{"formula": "Ti", "sg": "P6/mmm", "xc": "WC", "remark": "doubtful: it includes the strain energy of another functional's geometry", "E − E_hcp [meV/atom]": -12.97}
{"formula": "Pt", "sg": "Im-3m", "xc": "LDA (VWN)", "remark": "doubtful: it includes the strain energy of another functional's geometry", "E − E_hcp [meV/atom]": 66.45}
{"formula": "Co", "sg": "Im-3m", "xc": "PET-OMat-S (machine-learned potential)", "E − E_hcp [meV/atom]": 102.3}
{"formula": "bcc Sc", "xc": "WC", "remark": "doubtful: it includes the strain energy of another functional's geometry", "E − E_hcp [meV/atom]": 112.4}